First-principles data

Mg$_2$SnGeN$_4$ [Pmn2$_1$, no. 31], Al dopant on a Sn site | r²SCAN with HSE06 band edges (remark: further charges may be stable) | emission width at 300 K (electron capture at charge 0): 0.48 eV
half-Heusler HfNiSn, vacancy on the Hf sublattice, in the growth regime where the defect forms most readily | r²SCAN with HSE06 band edges (remark: further charges may be stable) | formation energy with Fermi level at valence band top (charge 0): 3.23 eV | formation energy with Fermi level at valence band top (charge -1): 3.30 eV | formation energy with Fermi level at valence band top (charge -2): 3.73 eV